Crystal & Symmetry & Case & Functional & Remark & Result \\
\hline
LaTe2 & Pma2 & geometry optimized at the r²SCAN level, axis convention b < a < c & DFT-PBEsol & without dispersion, so weakly bound layers or chains may lie too far apart & average carrier speed at the Fermi level 5.25 ×10⁵ m/s \\
α-cristobalite SiO2(101) with 4.9 Q³ silanols/nm² & - & surface O atom (bonded to H and Si, and to Y of the adsorbate; 0.1 Å above the adsorbate-free surface's top heavy atom) beside intact adsorbed Y(MeCp)3, surface coverage 0.61 nm⁻² & r²SCAN ΔSCF on r²SCAN+rVV10 geometries & its lab check passed, but had no case like this & binding energy Eb of the oxygen 1s level with respect to the vacuum level of the surface without adsorbates (calibrated to one measured line) 538.65 eV; XPS chemical shift of O 1s from the substrate component 0.67 eV; initial-state O 1s chemical shift referenced to the substrate signal 0.69 eV; final-state contribution to the O 1s core-level shift relative to the substrate peak -0.02 eV \\
Cu_Ni substitutional defect at the Σ9 (221)[1-10] symmetric tilt GB in NiAl (CsCl type) & - & one segregated atom for every 0.74 nm² of boundary & DFT-PBEsol & not checked against measurements & segregation energy at the most stable site, relative to a substitutional site in bulk NiAl (negative = favorable segregation) -0.35 eV \\
t-O2Zr & - & cobalt interstitial (Co_i) & DFT-HSE06 & a lower state may be missing; less sure for a partly filled d or f shell; a charge may not be stable; the host's gap may be too narrow; this method missed its lab check & charge-state transition level (1+/0) referenced to the VBM 5.34 eV; charge-state transition level (1+/0) under the CBM 0.40 eV; charge-state transition level (0/1-) referenced to the VBM 5.36 eV; charge-state transition level (0/1-) under the CBM 0.38 eV \\
substrate-free HfO2 film 2 cation layers thick, cut parallel to the (-111) plane of the monoclinic P21/c crystal & - & O → 2 F substitution, 4 per 44 Å² on each side & one-shot HSE06 on r²SCAN+rVV10 orbitals and geometries & not checked against measurements; it may have no barrier to the lower form; only metastable; the k-mesh can miss a band edge & average ionization potential of the two surfaces 10.85 eV; mean electron affinity of the two faces 4.06 eV; calculated band gap (counting any surface states) 6.79 eV \\
Cu_6/β-Si3N4(0001) (bare surface) & - & adsorbed without reacting with the surface & HSE06+D3(BJ)//r²SCAN+rVV10 & the same calculation in r2SCAN+rVV10 missed its lab check; the surface is metastable, as it has a lower form & energy of the heaped or upright form less the flat-lying form 0.28 eV \\
gaseous CH3CO & - & name: acetyl radical & B2GP-PLYP-D3(BJ)//ωB97X-D3(BJ) & - & IE_ad 6.92 eV; adiabatic electron affinity (AEA) 0.29 eV \\
single gas-phase pair of neutral Li and Ir atoms & - & lowest-energy state found, with respect to the isolated atoms & scalar-relativistic MP2 & not checked against measurements; lacks spin-orbit coupling, which matters here & interaction energy ΔE_int at 0.7 Å 119.2 eV; interaction energy ΔE_int at 0.8 Å 70.67 eV; interaction energy ΔE_int at 0.9 Å 42.08 eV; interaction energy ΔE_int at 1 Å 25.07 eV; interaction energy ΔE_int at 1.1 Å 15.02 eV; interaction energy ΔE_int at 1.2 Å 9.115 eV \\
gas-phase ion-pair formation e⁻ + GeCl2(NEtMe) → GeCl(NEtMe)⁺ + Cl⁻ + e⁻ & - & - & B2GP-PLYP-D3(BJ)//ωB97X-D3(BJ) & not checked against measurements & thermochemical threshold at 0 K 6.76 eV \\
adsorbate-free Si(001)-(2×1) & - & reaction Ge2H6(g) → Ge2H5* + H* (dissociative adsorption) at the two atoms of one dimer (bare Si and bare Si), 2.36 nm² supercell & r²SCAN+rVV10 & - & difference in zero-point energy between the transition state and the adsorbed state -0.04 eV; zero-point energy correction to the transition-state energy relative to the separated reactants -0.03 eV; ΔZPE_ads before reaction 0.01 eV; ZPE(product) − ZPE(separated reactants) 0.03 eV \\
an isolated pair of neutral Xe and Hg atoms & - & lowest electronic state found, classical scattering by the repulsive part of the potential, by centre-of-mass energy & scalar-relativistic CCSD(T) & not checked against measurements & σm at 100 eV 6.15 Å²; σm at 300 eV 4.01 Å²; σm at 1000 eV 2.34 Å²; σm at 3000 eV 1.30 Å² \\
amorphous Al2O3 with 7.2 OH per nm² & - & reaction Hf(MeCp)2Me2 → Hf(MeCp)2Me* + Me* (Hf(MeCp)2Me2 = dimethylbis(methylcyclopentadienyl)hafnium), 2.22 nm² cell & ωB97M-V//r²SCAN+rVV10 & r2SCAN+rVV10 missed its lab check on barriers; a lower path may exist; one patch of a glass that a learned potential made; the slab has a lower form & transition-state energy referenced to the reactants at infinite separation -0.14 eV \\
an O vacancy near the interface of amorphous Al2O3 on amorphous InGaZnO4 & - & 6.4 Å into the amorphous InGaZnO4 from interface 1, total charge 0, reaction: the O vacancy + H2 → 2 H on its cations & r²SCAN + harmonic transition-state theory & one path at one site in one model; an end point may not be fully relaxed; more than one step, with one saddle converged; the path dips below its end; only H's modes are counted, with one too many at the saddle; no tunnelling; not checked against measurements & hydrogen-to-deuterium isotope effect on the backward reaction rate at 125 °C 1.5; hydrogen-to-deuterium isotope effect on the backward reaction rate at 400 °C 1.2 \\
amorphous indium-zinc oxide (1:2 In:Zn) & - & O atom (bonded to 4 In; 2.55 Å from the defect) at an O vacancy holding one H (charge +1; as H on metal; the missing O was bonded to 1 In and 2 Zn; nearest metals Zn at 1.9 Å, In at 2.0 Å, Zn at 2.0 Å, In at 3.2 Å and Zn at 3.3 Å) & DFT-r2SCAN & not checked against measurements; a learned potential made the glass; without the cell's charged background, about 0.2 eV higher per unit of positive charge; with the core hole its sign may differ & initial-state O 1s core-level binding energy shift relative to the O average in the defect-free film 0.12 eV; initial-state chemical shift of the O 1s XPS binding energy from the same atom's defect-free value 0.07 eV \\
bare W(110) surface & - & H2 adsorbed on a full inhibitor layer of butanethiol (bound by BuSH → C4H9* + S* + ½ H2; 2.7 per nm²), surface cell area 1.48 nm² & optB88-vdW//r²SCAN+rVV10 & r2SCAN+rVV10 missed its lab check on layers' densities and losses & molecular adsorption energy (negative if bound) -0.11 eV \\
gas-phase reaction Al(C2H5)I2 → AlHI2 + C2H4 & - & - & ωB97M(2)//PBE0-D3(BJ) & the same calculation in ωB97M-V missed its lab check on main-group barriers & enthalpy of activation at 298 K for a single step 151.3 kJ mol⁻¹ \\